Calculated properties

r2SCAN gives NiCuZn2 [P4/mmm] an electrons per atom (filled shells, Ni 3d) of 9.1, a band centre from the Fermi level (filled shells, Ni 3d) of -1.89 eV, an electrons per atom (filled shells, Cu 3d) of 9.8, a band centre from the Fermi level (filled shells, Cu 3d) of -3.45 eV, an electrons per atom (filled shells, Zn 3d) of 10 and a band centre from the Fermi level (filled shells, Zn 3d) of -7.68 eV.

r2SCAN predicts that Pt5AlGe [P4/mmm] has an electrons per atom (filled shells, Ge 4p) of 2.9 and a band centre from the Fermi level (filled shells, Ge 4p) of -4.47 eV.

r2SCAN predicts that HfNbSn [I4/mmm] has an electrons per atom (filled shells, Sn 5p) of 3.0 and a band centre from the Fermi level (filled shells, Sn 5p) of -2.99 eV.

r2SCAN gives LaRu2Si2N [I4/mmm] an electrons per atom (filled shells, Si 3p) of 2.3, a band centre from the Fermi level (filled shells, Si 3p) of -4.00 eV, an electrons per atom (filled shells, N 2p) of 4.4 and a band centre from the Fermi level (filled shells, N 2p) of -4.83 eV.

r²SCAN+U gives CaBiCr2O8 [F222] an electrons per atom (filled shells, Bi 6s) of 1.8, a band centre from the Fermi level (filled shells, Bi 6s) of -9.53 eV, an electrons per atom (filled shells, Bi 6p) of 1.1, a band centre from the Fermi level (filled shells, Bi 6p) of -6.06 eV, an electrons per atom (filled shells, Cr 3d) of 3.9 and a band centre from the Fermi level (filled shells, Cr 3d) of -5.58 eV.

r²SCAN+rVV10 predicts that NbV3O10 [P-4m2] has an electrons per atom (filled shells, Nb 4d) of 2.6, a band centre from the valence band top (filled shells, Nb 4d) of -3.95 eV, an electrons per atom (filled shells, V 3d) of 2.9, a band centre from the valence band top (filled shells, V 3d) of -3.85 eV, an electrons per atom (filled shells, O 2p) of 4.7 and a band centre from the valence band top (filled shells, O 2p) of -2.78 eV.

r2SCAN gives BaPdSnGe2 [I4mm] an electrons per atom (filled shells, Ba 5p) of 6.0, a band centre from the Fermi level (filled shells, Ba 5p) of -13.60 eV, an electrons per atom (filled shells, Pd 4d) of 9.3, a band centre from the Fermi level (filled shells, Pd 4d) of -3.41 eV, an electrons per atom (filled shells, Sn 5s) of 1.5 and a band centre from the Fermi level (filled shells, Sn 5s) of -7.27 eV.

r2SCAN predicts that TaFe6Al5 [P2/m] has an electrons per atom (filled shells, Ta 5d) of 4.1, a band centre from the Fermi level (filled shells, Ta 5d) of -2.95 eV, an electrons per atom (filled shells, Fe 3d) of 7.0, a band centre from the Fermi level (filled shells, Fe 3d) of -2.21 eV, an electrons per atom (filled shells, Al 3p) of 2.4 and a band centre from the Fermi level (filled shells, Al 3p) of -4.00 eV.

r²SCAN+rVV10 gives C10H8BrS8 [C2/c] an electrons per atom (filled shells, C 2p) of 3.0, an electrons per atom (filled shells, H 1s) of 0.6, a band centre from the Fermi level (filled shells, H 1s) of -6.41 eV, an electrons per atom (filled shells, S 3p) of 3.9, an electrons per atom (filled shells, Br 4p) of 5.7 and a band centre from the Fermi level (filled shells, Br 4p) of -1.23 eV.

r²SCAN+rVV10 predicts that Sc3BiSb2 [C2/c] has an electrons per atom (filled shells, Sb 5s) of 1.6, a band centre from the Fermi level (filled shells, Sb 5s) of -9.44 eV, an electrons per atom (filled shells, Sb 5p) of 4.0 and a band centre from the Fermi level (filled shells, Sb 5p) of -2.60 eV.

r2SCAN gives MnPd4Pt2 [P1] an electrons per atom (filled shells, Mn 3d) of 5.4, a band centre from the Fermi level (filled shells, Mn 3d) of -2.86 eV, an electrons per atom (filled shells, Pd 4d) of 9.3, a band centre from the Fermi level (filled shells, Pd 4d) of -2.62 eV, an electrons per atom (filled shells, Pt 5d) of 9.0 and a band centre from the Fermi level (filled shells, Pt 5d) of -3.09 eV.

r2SCAN predicts that Ce2N2S [P-3m1] has an electrons per atom (filled shells, Ce 5d) of 1.9, a band centre from the valence band top (filled shells, Ce 5d) of -2.77 eV, an electrons per atom (filled shells, Ce 4f) of 0.9, a band centre from the valence band top (filled shells, Ce 4f) of -1.11 eV, an electrons per atom (filled shells, N 2p) of 3.7 and a band centre from the valence band top (filled shells, N 2p) of -1.68 eV.

r2SCAN gives ScZr3In4 [P4/mmm] an electrons per atom (filled shells, In 5p) of 2.3 and a band centre from the Fermi level (filled shells, In 5p) of -2.72 eV.

r2SCAN predicts that Sc2Ni12P7 [P-6] has an electrons per atom (filled shells, Sc 3d) of 2.1, a band centre from the Fermi level (filled shells, Sc 3d) of -2.84 eV, an electrons per atom (filled shells, Ni 3d) of 8.8, a band centre from the Fermi level (filled shells, Ni 3d) of -2.60 eV, an electrons per atom (filled shells, P 3p) of 3.9 and a band centre from the Fermi level (filled shells, P 3p) of -5.57 eV.

r2SCAN gives SrSbO2I [Cmcm] an electrons per atom (filled shells, I 5p) of 5.7 and a band centre from the valence band top (filled shells, I 5p) of -1.79 eV.

r2SCAN gives Y12Cu6Al [Im-3] an electrons per atom (filled shells, Y 4d) of 2.1, a band centre from the Fermi level (filled shells, Y 4d) of -1.50 eV, an electrons per atom (filled shells, Cu 3d) of 9.7, a band centre from the Fermi level (filled shells, Cu 3d) of -3.55 eV, an electrons per atom (filled shells, Al 3p) of 2.8 and a band centre from the Fermi level (filled shells, Al 3p) of -1.55 eV.

r²SCAN+rVV10 gives CuGa2AsTe2 [I-4m2] an electrons per atom (filled shells, Cu 3d) of 9.8, a band centre from the valence band top (filled shells, Cu 3d) of -2.48 eV, an electrons per atom (filled shells, Ga 4s) of 1.1, a band centre from the valence band top (filled shells, Ga 4s) of -7.59 eV, an electrons per atom (filled shells, Ga 4p) of 1.9 and an electrons per atom (filled shells, As 4s) of 1.5.

r2SCAN gives La4ScGa5 [P4/mmm] an electrons per atom (filled shells, Ga 4s) of 1.2, a band centre from the Fermi level (filled shells, Ga 4s) of -5.95 eV, an electrons per atom (filled shells, Ga 4p) of 2.0 and a band centre from the Fermi level (filled shells, Ga 4p) of -1.62 eV.

r²SCAN+rVV10 gives RbAu3Se2 [P-3m1] an electrons per atom (filled shells, Rb 4p) of 6.0, a band centre from the valence band top (filled shells, Rb 4p) of -11.40 eV, an electrons per atom (filled shells, Au 5d) of 9.6, a band centre from the valence band top (filled shells, Au 5d) of -3.64 eV, an electrons per atom (filled shells, Se 4p) of 4.6 and a band centre from the valence band top (filled shells, Se 4p) of -3.38 eV.

r2SCAN gives Ca2PtGe [P21/m] an electrons per atom (filled shells, Pt 5d) of 9.3, a band centre from the Fermi level (filled shells, Pt 5d) of -3.23 eV, an electrons per atom (filled shells, Ge 4s) of 1.6, a band centre from the Fermi level (filled shells, Ge 4s) of -8.56 eV, an electrons per atom (filled shells, Ge 4p) of 3.8 and a band centre from the Fermi level (filled shells, Ge 4p) of -2.27 eV.

r2SCAN predicts that ScNi6Ga6 [Immm] has an electrons per atom (filled shells, Ga 4p) of 2.3 and a band centre from the Fermi level (filled shells, Ga 4p) of -4.01 eV.

r2SCAN predicts that RbMgPO4 [Pna21] has an electrons per atom (filled shells, Rb 4p) of 6.0, a band centre from the valence band top (filled shells, Rb 4p) of -8.74 eV, an electrons per atom (filled shells, P 3p) of 1.0, a band centre from the valence band top (filled shells, P 3p) of -4.62 eV, an electrons per atom (filled shells, O 2p) of 5.2 and a band centre from the valence band top (filled shells, O 2p) of -2.32 eV.

r2SCAN gives Cs3Au3Ga [C2/m] an electrons per atom (filled shells, Cs 5p) of 6.0, a band centre from the Fermi level (filled shells, Cs 5p) of -10.37 eV, an electrons per atom (filled shells, Au 5d) of 9.8, a band centre from the Fermi level (filled shells, Au 5d) of -4.22 eV, an electrons per atom (filled shells, Ga 4s) of 1.6 and a band centre from the Fermi level (filled shells, Ga 4s) of -6.03 eV.

r²SCAN+rVV10 gives FeSe2F2 [Cmmm] an electrons per atom (filled shells, Fe 3d) of 6.0, a band centre from the Fermi level (filled shells, Fe 3d) of -3.60 eV, an electrons per atom (filled shells, Se 4p) of 3.9, a band centre from the Fermi level (filled shells, Se 4p) of -3.29 eV, an electrons per atom (filled shells, F 2p) of 5.7 and a band centre from the Fermi level (filled shells, F 2p) of -5.74 eV.

r²SCAN+rVV10 predicts that RbVS3 [Cmc2_1] has an electrons per atom (filled shells, Rb 4p) of 6.0, a band centre from the valence band top (filled shells, Rb 4p) of -10.11 eV, an electrons per atom (filled shells, V 3d) of 3.7, a band centre from the valence band top (filled shells, V 3d) of -2.82 eV, an electrons per atom (filled shells, S 3p) of 4.6 and a band centre from the valence band top (filled shells, S 3p) of -2.33 eV.

r²SCAN+rVV10 predicts that C8H16CuF6N4O4V [P2/c] has an electrons per atom (filled shells, N 2p) of 3.2, a band centre from the valence band top (filled shells, N 2p) of -5.56 eV, an electrons per atom (filled shells, H 1s) of 0.5, a band centre from the valence band top (filled shells, H 1s) of -6.82 eV, an electrons per atom (filled shells, Cu 3d) of 9.3 and a band centre from the valence band top (filled shells, Cu 3d) of -2.80 eV.

r²SCAN+rVV10 predicts that C13H15N5O2S [P-1] has an electrons per atom (filled shells, N 2p) of 3.5, a band centre from the valence band top (filled shells, N 2p) of -5.23 eV, an electrons per atom (filled shells, S 3p) of 4.3 and a band centre from the valence band top (filled shells, S 3p) of -1.46 eV.

r2SCAN predicts that Sc2AgIn [P4/mmm] has an electrons per atom (filled shells, In 5p) of 2.6 and a band centre from the Fermi level (filled shells, In 5p) of -2.47 eV.

r²SCAN+rVV10 gives TcH3C2O2Cl2 [P-1] an electrons per atom (filled shells, O 2p) of 4.6, a band centre from the valence band top (filled shells, O 2p) of -4.66 eV, an electrons per atom (filled shells, Cl 3p) of 5.4 and a band centre from the valence band top (filled shells, Cl 3p) of -2.26 eV.

r²SCAN+rVV10 gives Rh3SBr7 [P3m1] an electrons per atom (filled shells, Rh 4d) of 7.8, a band centre from the valence band top (filled shells, Rh 4d) of -2.33 eV, an electrons per atom (filled shells, S 3p) of 4.2, a band centre from the valence band top (filled shells, S 3p) of -3.50 eV, an electrons per atom (filled shells, Br 4p) of 5.2 and a band centre from the valence band top (filled shells, Br 4p) of -2.97 eV.

r2SCAN gives Sc2RhSi2 [C2/m] an electrons per atom (filled shells, Sc 3d) of 1.9, a band centre from the Fermi level (filled shells, Sc 3d) of -2.06 eV, an electrons per atom (filled shells, Rh 4d) of 8.4, a band centre from the Fermi level (filled shells, Rh 4d) of -3.28 eV, an electrons per atom (filled shells, Si 3p) of 3.1 and a band centre from the Fermi level (filled shells, Si 3p) of -3.32 eV.

r2SCAN gives CaHf15O31 [P1] an electrons per atom (filled shells, Hf 5d) of 1.7, a band centre from the valence band top (filled shells, Hf 5d) of -3.43 eV, an electrons per atom (filled shells, O 2p) of 5.0 and a band centre from the valence band top (filled shells, O 2p) of -2.40 eV.